DFT results

Formula, System, Theory, Remark, Adsorption energy relative to the isolated gas-phase atom (positive = exothermic) [eV]
"single Mo adatom on hydroxylated α-Al2O3(0001), with 15.3 bridging OH per nm²", unreacted with the surface, rev-vdW-DF2, the same calculation in r2SCAN+rVV10 missed its lab check; rests on an intact structure that is metastable against reacting with the surface, 0.52
"single Al adatom on Si(111), with one CH3 on each top Si atom", unreacted with the surface, HSE06+D3(BJ)//r²SCAN+rVV10, the same calculation in r2SCAN+rVV10 missed its lab check, 0.35